[LAK on r2SCAN geometries] amorphous InZnO_x (In/Zn = 1/3), O atom (bonded to 1 In and 3 Zn; 3.23 Å from the defect) at an O vacancy holding two H (charge +2; as one H on metal and a hydroxyl; the missing O was bonded to 2 In and 2 Zn; nearest metals Zn at 1.8 Å, Zn at 2.3 Å, In at 2.5 Å, In at 2.6 Å and Zn at 2.8 Å) (remark: such values missed their lab check; a learned potential made the glass): oxygen-17 quadrupolar coupling C_Q = -1.67 MHz
[transition-state theory on r2SCAN+rVV10 (no better than guessing on published processes)] bare W(110) versus amorphous Si3N4 with 4.3 NH2 and 4.3 NH per nm², initial uptake of Mo(CO)6 after the inhibitor pyrrole (100 Pa; a layer with a one-molecule gap in each cell wherever it stays), precursor at 10 Pa (remark: this method missed its lab check on sticking probabilities; first steps on ideal surfaces, not a film's selectivity; one patch of a glass that a learned potential made; the slab has a lower form; this approach missed its lab check on selectivity; uptake on Si3N4 is rough; uptake on W(110) is rough): log10 of the W(110)/Si3N4 uptake rate ratio at 150 °C = 11.7
[HSE06] hydrogen interstitial (H_i) in amorphous InGaZnO4, mean of the values at the individual sites (remark: a learned potential made the glass; not checked against measurements): lowest single-hop barrier for proton transfer to another O, charge +1 = 0.69 eV
[harmonic transition-state theory on rev-vdW-DF2] elementary step CH3C(CH)OH* + * → CH3C(CH)O* + H* on Cu(111) (remark: this method missed its lab check on barriers): log10 k_f(200 °C) in s⁻¹ = 6.3, log10 k_f(300 °C) in s⁻¹ = 7.5, log10 k_f(400 °C) in s⁻¹ = 8.3, base-10 logarithm of the per-site reverse rate constant in s⁻¹ at 300 °C and unit coverages = 5.8
[RPBE on rescaled r2SCAN geometries] an extra F atom in amorphous TiN, mean over cells, without zero-point energy (remark: not checked against measurements; a cell of the glass isn't fully settled; a most stable site has a host atom moved to another place, and a lower one may have been missed; a learned potential made the glass): solution energy E_s per dissolved atom at the energetically preferred site, from F2 gas = -3.81 eV
[HSE06-D3(BJ)//r2SCAN+rVV10] Ge(111) with a single hydrogen atom chemisorbed on each first-layer germanium atom, etch step (*Ge)SiI3 + HF(g) + H2O(g) → *GeH + H2O(g) + SiI3F(g) (HF breaking the last Si-Ge back bond, with H2O as the proton's relay), simulation box with 1.25 nm² in-plane area (remark: its k-points omit Γ, so the gap may be too wide; the saddle covers only part of the step): calculated thin-slab band gap including surface states at the transition state = 1.11 eV
[r2SCAN] monoclinic zirconium dioxide (space group P21/c), Os substitutional on Zr (Os(Zr)), overall spin moment 2 μB when the defect charge is 0, 1 μB when it is -1 (remark: the host also self-traps holes; such barriers missed their lab check, and real ones can be far lower): Marcus barrier for hole capture in charge state -1 = 1.56 eV
[harmonic transition-state theory on rev-vdW-DF2] the reaction Si2H6* + I* → SiH3SiH2* + HI* on Si-terminated ZrSi2(021) (axes c < a < b) (remark: this method missed its lab check on barriers; the path may rise further; only an estimate, as no saddle converged): base-10 logarithm of the per-site reverse rate constant in s⁻¹ at 300 °C and unit coverages = 8.9
[r2SCAN] amorphous GaZnO_x (Ga/Zn = 2/1), Ga atom (bonded to 4 O; 3.25 Å from the defect) at interstitial H (charge -1; as a hydroxyl; nearest metals Ga at 2.5 Å, Ga at 2.5 Å, Zn at 2.9 Å, Ga at 3.0 Å and Ga at 3.2 Å) (remark: not checked against measurements; a learned potential made the glass; metals trap two of the electrons, and in HSE06 such forms are almost never as stable as charge +1; includes a lasting rearrangement of the glass; without the cell's charged background, about 0.2 eV higher per unit of positive charge; with the core hole its sign may differ): initial-state ΔBE(Ga 1s) vs. the Ga mean in the defect-free film = -0.36 eV, initial-state Ga 1s core-level binding energy shift relative to the same atom in the defect-free structure = -0.02 eV
[r2SCAN+rVV10] β-Si3N4(0001) with 6.0 F and 6.0 NH per nm², etch step (*N)2SiF2 + HF(g) → (*N)SiF3 + *NH (HF breaking the Si-N back bond; once the site has reacted with 1 HF; the site also has a dative bond to *NH2), 1.50 nm² cell: outward dipole moment of the cell at the TS relative to the unreacted surface = -0.13 e Å
[LAK on r2SCAN geometries] amorphous indium gallium zinc oxide with an atomic ratio of In:Ga:Zn = 1:1:4, O atom (bonded to 4 Zn at 1.93 to 2.03 Å), quenched, defect-free, sample ID 2 (remark: such values missed their lab check; a learned potential made the glass): oxygen-17 quadrupolar coupling C_Q = 2.28 MHz
[HSE06] N on O's site in amorphous In-Ga-Zn oxide (In:Ga:Zn = 1:4:1), at an O site originally bonded to Ga at 1.80 Å, Ga at 1.81 Å, Ga at 2.03 Å, Fermi level at the conduction band minimum, against ½N2 and ½O2 (remark: a learned potential made the glass; not checked against measurements, and a related check on crystals missed; one site in one model; includes a lasting rearrangement of the glass): energy of formation for charge state +1 = 5.37 eV